Simulation summary

the reaction Ru(CH2CHCHCH2)(PhEt)* + O* → Ru(CH2CHCHCH)(PhEt)* + OH* on Ru(0001) precovered with 7.5 O per nm², 1.59 nm² cell, PhEt: ethylbenzene / r2SCAN+rVV10//rev-vdW-DF2 (remark: the same calculation in rev-vdW-DF2 missed its lab check on clean surfaces' barriers; the barrier may be far too high, as the path may not begin at the reactant's lowest pose; the clean surface's cell may differ in width) / energy of the transition state less that on the clean surface, both relative to the gas 2.12 eV